First-principles data

Crystal; Space group; Case; Method; Remark; Result
triclinic Ga7As4Sb3; P1, No. 1; selenium dopant on an antimony site (site 1 of 3), 1 in 6; DFT-r2SCAN; doubtful; energy of substitution -0.1 eV
trigonal Hf3ZrS2Se6; P3m1, No. 156; phosphorus dopant on a sulfur site (site 1 of 2), 1 in 8; DFT-PBEsol; -; theoretical energy gap between occupied and unoccupied states 0.000 eV
orthorhombic K2CuPbN6O12; Fmmm, No. 69; neutral copper interstitial, 44-atom cell; optPBE-vdW; -; "DOS near E_F (about ±0.4 eV) 0.144 states/eV per atom; spin polarization around the Fermi energy -20.47 %; total magnetization of the cell 0.927 μ_B; maximum local spin moment 0.203 μ_B"
orthorhombic Rh2Sn (1 1 0) surface; Pnma, No. 62; 10.0 Å film; DFT-PBEsol; -; DOS near E_F (about ±0.2 eV) 0.909 states/eV per atom
rhombohedral Cu3Al4 (11-20) surface; R3m, No. 160; 6.8 Å film; DFT (LDA); doubtful; DOS near E_F (about ±0.2 eV) 0.453 states/eV per atom
SC16 gallium arsenide; -; cadmium dopant on a gallium site, 1 in 16; DFT-r2SCAN; -; "cell parameter a 6.981 Å; average nearest-neighbor distance at the 4-coordinate dopant site 2.638 Å; volumetric strain based on volume per atom 0.829 %"
CsCl-type PdAl; -; platinum dopant on an aluminum site, 1 in 16; TM; -; DOS near E_F (about ±0.4 eV) 0.306 states/eV per atom
Nb3Te4; P63/m; Sc substituting for Nb, 8.33% Sc; DFT-r2SCAN; -; "cell parameter a 10.88 Å; unit-cell parameter c 3.726 Å; average nearest-neighbor distance at the 8-coordinate dopant site 3.031 Å; volumetric strain based on volume per atom 2.059 %"
monoclinic Sn2TiS4TeSe; Cm, No. 8; -; rVV10; -; E_f -0.6 eV atom⁻¹
Ti2Pd2InBi; I-42d; (110) surface, 4.4 Å film; DFT-r2SCAN; -; ionization energy 4.1 eV
rhombohedral K4FeOsRu2O12; R3m, No. 160; -; DFT-r2SCAN; -; volume per atom 12 A^3/atom
YLuO3; R-3; (10-11) surface, 9.3 Å film; HSEsol; -; theoretical energy band gap 4.2 eV